First-principles data

Compound & Symmetry & Theory & Average distance from the Li site to its 3 nearest neighbors [Å] \\
\hline
NaLiH2S2 & Pm & r²SCAN & 2.450 \\